DFT (r2SCAN) run on tetragonal Pd5InP [P4/mmm, tetragonal], S_P, 1 in 4 finished: substitution energy = 1.2 eV
rVV10 run on hexagonal NbWSe4 [P-6m2, hexagonal], Sb_W, 1 in 4 finished: substitution energy = 3.2 eV
PET-OMAD-S (machine-learned potential) run on triclinic Ge3Si5 [P1, triclinic], B_Si (site 5 of 5), 1 in 20 finished: substitution energy = 0.3 eV
DFT (PBEsol) run on tetragonal CaLaAlO4 [I4mm, tetragonal], Ge_Al, 1 in 5 finished: substitution energy = 5.4 eV